When a two-dimensional crystal of AlTaTe4 (aluminum tantalum telluride) in P2/m, no. 10 (1 ML) is calculated with PBE+D3(BJ), the work function is 4.88 eV.
We ran DFT-PBEsol on cubic SrF2 in Fm-3m and found that its formation energy is -3.96 eV per atom. In the lab, SrF2 (Fm-3m) shows a formation enthalpy of -289 kcal/mol (298 K).